With PBEsol, we obtain for SnSi2GeO8 [Pmmm] an effective mass of electrons of 0.29 mₑ.
Calculations on In3GaSc2N6 [Cm] with WC yield an effective mass of electrons of 0.18 mₑ.
With PBE, we obtain for Mg4Si3GeN8 [#1] an effective mass of electrons of 0.32 mₑ.
With r2SCAN, we obtain for AgCs3O [#194] (remark: doubtful) an effective mass of electrons of 0.65 mₑ.
With rev-vdW-DF2, we obtain for a 2D sheet of Sc2Ge2S5 [#164] (1 layer) an effective mass of electrons of 0.26 mₑ.
Calculations on Ga4Te3S [#8] with rVV10 yield an effective mass of electrons of 0.31 mₑ.
Calculations on YSc2Al2N5 [C2/m] with LDA yield an effective mass of electrons of 0.30 mₑ.
With rev-vdW-DF2, we obtain for AlIn3Se4 [#156] an effective mass of electrons of 0.10 mₑ.
With PBE+D3(BJ), we obtain for a 2D sheet of beta-zirconium nitride bromide (3 layers) an effective mass of electrons of 0.57 mₑ.
Calculations on BN [Fmm2] with rev-vdW-DF2 yield an effective mass of electrons of 0.47 mₑ.
Calculations on a 2D sheet of platinum disulphide [#164] (3 layers) with PBE+D3(BJ) yield an effective mass of electrons of 0.36 mₑ.
Calculations on Al3Ga3As5P [#8] with AM05 yield an effective mass of electrons of 0.13 mₑ.
Calculations on a 2D sheet of Sn2TiS6 [#12] (2 layers) with GLLB-SC yield an effective mass of electrons of 0.91 mₑ.
Calculations on Ba4Si3GeO12 [#1] with PBEsol yield an effective mass of electrons of 0.47 mₑ.
Calculations on AlInN2 [R3m] with r2SCAN yield an effective mass of electrons of 0.16 mₑ.
Calculations on a 2D sheet of MoSTe [#8] (2 layers) with rVV10 (remark: doubtful) yield an effective mass of electrons of 0.89 mₑ.
With PBE+D3(BJ), we obtain for antimony tritelluride [#62] (remark: doubtful: the gap is so narrow that the bands may be inverted) an effective mass of electrons of 0.24 mₑ.
With PBE+D3, we obtain for Al3GaAs2Sb2 [#6] an effective mass of electrons of 0.08 mₑ.
With revTPSS, we obtain for Al2AsSb [#160] (remark: doubtful) an effective mass of electrons of 0.31 mₑ.
With r2SCAN, we obtain for monoclinic KH2N [#11] an effective mass of electrons of 0.46 mₑ.
Calculations on ZnMgSe2 [#156] with PBE yield an effective mass of electrons of 0.13 mₑ.
Calculations on Li4SiCPN3 [#38] with vdW-DF-cx yield an effective mass of electrons of 0.59 mₑ.
With PBE, we obtain for Al8AsP3Sb4 [#119] an effective mass of electrons of 0.17 mₑ.
With non-SCC DFTB+LJ (tight binding), we obtain for a 2D sheet of 3R-molybdenum(IV) sulfide [#160] (3 layers) an effective mass of electrons of 0.60 mₑ.